DFT results

barium titanium oxide (I4/m), (001)-plane biaxial strain: -1% | PBE | electron band mass: 2.16 m0 [measured: unstrained BaTiO3 (P4mm): electron mass 6.5 m_e]
titanium orthosilicate (P2$_1$) | PBE (remark: doubtful) | electron band mass: 2.27 m0